Simulation summary

Within PBEsol, Cs2YScTe4 (P-3m1) is found to have a Debye temperature ΘD from the average sound velocity of 183.2 K. Within PBEsol+SOC, LaNb2Al4 (I4/mmm) is found to have a density of electronic states g(E) within roughly 0.2 eV on either side of the Fermi level of 0.798 states/eV per atom.